Computed values

YCsS2 in R-3m, #166 | HSE06 | computed band gap: 3.11 eV
Hg3Cd3S2Se4 in P-3m1, #164, keeping the Cd3Sn3S2Se4 lattice | HSE06 | computed band gap: 0.00 eV
RbMgSb in P4/nmm, at 0.5 GPa | HSE06 | computed band gap: 1.67 eV
GaCuTi4 in I422, #97 | HSE06 | computed band gap: 0.00 eV